DFT results

PBE+D3(BJ) gives B₂PN in Pmc2₁ (remark: doubtful: it includes the strain energy of another functional's geometry) a mixing energy relative to BN and BP in the P63mc structure of 437.1 meV atom⁻¹.